Relaxed structures from a DFT study of the gas-phase reaction Ru(C2H5)Cp(CO)2 + SiH(OSiH3)3 → RuH(C2H5)(CO)2 + Si(OSiH3)3(cyclo[CHCHCHCHCH]); second reactant: a molecular model of a hydride, surface modeled: silica

They can include metastable forms and fragments. Learned potentials proposed many of the starting structures.

The products' complex (9 C, 20 H, 5 O, 1 Ru and 4 Si atoms, singlet), relaxed in ωB97X-D3(BJ):
39
pbc="F F F"
Ru 1.375 0.284 1.231
C 1.886 0.862 -0.788
H 1.648 1.933 -0.901
H 1.194 0.329 -1.463
C 3.306 0.623 -1.306
H 4.048 1.227 -0.759
H 3.409 0.88 -2.376
H 3.618 -0.431 -1.2
C 1.357 -2.167 1.433
H 2.354 -2.32 1.847
C 1.078 -1.821 0.124
H 1.812 -1.724 -0.674
C -0.393 -2.077 -0.134
H -0.546 -2.758 -0.988
C -0.882 -2.645 1.172
H -1.922 -2.92 1.356
C 0.124 -2.666 2.068
H 0.054 -2.988 3.109
C 3.153 0.291 1.656
O 4.272 0.319 1.914
C 0.818 0.135 3.083
O 0.523 0.119 4.187
Si -1.176 2.176 0.932
H -0.321 3.187 0.284
H -2.565 2.311 0.411
H -1.186 2.303 2.403
O -0.708 0.622 0.529
Si -1.337 -0.518 -0.489
H 1.456 1.853 1.457
O -1.213 -0.054 -2.033
Si -0.958 1.24 -3.018
H -2.11 1.336 -3.948
H -0.875 2.478 -2.206
H 0.29 1.043 -3.79
O -2.91 -0.705 -0.134
Si -4.347 -0.076 -0.637
H -5.033 0.537 0.525
H -5.178 -1.172 -1.191
H -4.116 0.954 -1.682
